DFT results

Calculations on one impact of a neutral 50 eV Kr atom on bare Si(100), with buckled dimers (p(2×2)) (incident along the normal, aimed at a point 0.1 Å from the highest Si atom, on a line that passes 0.10 Å from Si at the top and 1.82 Å from Si 1.4 Å below the top, slab at 0 K) with r2SCAN molecular dynamics (remark: not checked against measurements; the slab is thin for this impact; not converged with the k-mesh; one trajectory, not a mean) yield a relaxed depth of the Kr that stays (below the host's highest atom, negative above it) of 3.9 Å, a distance from the Kr that stays to the nearest Si atom (after relaxing) of 2.75 Å, a number of the slab's bonds left broken (between the atoms that remain, after relaxing) of 11 and a number of new bonds in the slab (between the atoms that remain, after relaxing) of 20.